We ran HSE06 on Ba2Mo2O4(OH)F7 (P-1) and found that its calculated least direct gap is 5.02 eV and its calculated band gap with spin-orbit coupling is 4.99 eV. We ran HSE06 on 2H-NbS2 (P63/mmc) and found that its calculated least direct gap is 0.63 eV. We ran HSEsol on rhombohedral Cs16Ag7Bi8InBr48 (R3) and found that its calculated least direct gap is 2.26 eV, its calculated band gap with spin-orbit coupling is 1.80 eV, its density is 4.96 g/cm³ and its energy above competing phases is 24 meV/atom. When SrCu2SnSe4 (Ama2) is calculated with HSEsol, the calculated least direct gap is 1.53 eV, the calculated band gap with spin-orbit coupling is 1.46 eV, the density is 5.54 g/cm³ and the energy above competing phases is 2 meV/atom. When orthorhombic LiAlSi2As4 (Pmn21) is calculated with HSE06, the calculated least direct gap is 1.20 eV and the calculated band gap with spin-orbit coupling is 1.09 eV. When orthorhombic NiO2 (nickel dioxide) (Pnma) is calculated with HSE06, the calculated least direct gap is 2.21 eV. We ran HSE06 on CaSi2B2O8 (P-1) and found that its calculated least direct gap is 8.40 eV. We ran HSE06 on Li2AlNbO4 (P63/mmc) and found that its calculated least direct gap is 2.78 eV and its calculated band gap with spin-orbit coupling is 2.72 eV. When rhombohedral In5As4P (R3m) is calculated with HSE06, the calculated least direct gap is 0.50 eV and the calculated band gap with spin-orbit coupling is 0.38 eV. When trigonal Ga4Al2SbAs5 (P3m1) is calculated with HSE06, the calculated least direct gap is 0.53 eV and the calculated band gap with spin-orbit coupling is 0.29 eV. When Na2MgGeO4 (C2221) is calculated with HSE06, the calculated least direct gap is 5.00 eV, the density is 3.13 g/cm³ and the energy above competing phases is 7 meV/atom. When rhombohedral CaMgS2 (R-3m) is calculated with r2SCAN, the calculated least direct gap is 4.20 eV. We ran HSE06 on triclinic Li2Ba2(O2)3 (P-1) and found that its calculated least direct gap is 4.59 eV and its calculated band gap with spin-orbit coupling is 4.59 eV. We ran HSE06+D3 on rhombohedral Sc2GaAlO6 (R3m) and found that its calculated least direct gap is 5.18 eV and its density is 4.48 g/cm³. When CsPrBr4 (P4/nbm) is calculated with HSE06 (remark: 4f levels left out), the calculated least direct gap is 3.75 eV. We ran HSE06 on CaFe2O4-type strontium scandate and found that its calculated least direct gap is 5.15 eV.